Computed values

Be2Zn2STe3 (Pmm2) (at 2 GPa) was studied in hybrid DFT (HSE06), where its theoretical smallest direct gap equals 2.341 eV and its median ħω of optical transitions equals 6.238 eV.
Ru3Pt intermetallic (Imm2, no. 44) was studied in hybrid DFT (HSE06), where its DOS near E_F (about ±0.2 eV) equals 0.784 states/eV per atom and its average Fermi velocity equals 5.062 10⁵ m/s.
Within PET-OMat-S (machine-learned potential), Na3NbSe2Te2 (Fmm2, no. 42) is found to have an atomic volume of 30.0 Å³/atom.
Within Stillinger-Weber (force field), ordered Cd0.5Zn0.5S0.5Se0.5 (P63mc, no. 186) (-1% equibiaxial strain in (10-10)) is found to have a strain-induced change in total energy of 2.039 meV/atom and a mean in-plane normal stress in the tension-positive convention of -1.379 GPa.
Within DFT (PBEsol), 15R-SiC (ε_[1-100] = +0.8%, uniaxial) is found to have an effective mass of electrons of 0.34 m_0. When unstrained SiC (15R, R3m) is measured, the electron mass is 1 m_e.
Within r²SCAN+D3(BJ), the molybdenum vanadium rhenium sulfide Mo2VReS8 (Imm2, no. 44) (+1.2% equibiaxial strain in (010)) is found to have a longest Re–neighbour distance in the first coordination sphere of 2.383 Å and an out-of-plane strain normal to (010) of -0.458 %.
the lithium ruthenium oxide LiRuO3 (R-3, no. 148) was studied in DFT (r2SCAN), where its formation energy per atom equals -1.41 eV atom⁻¹.
CS2 (P42/mnm) (at 4 GPa) was studied in rVV10, where its elastic tensor component C11 equals 31.30 GPa, its elastic tensor component C12 equals 32.19 GPa, its elastic tensor component C13 equals 23.76 GPa, its elastic tensor component C33 equals 41.67 GPa and its elastic tensor component C44 equals 9.88 GPa.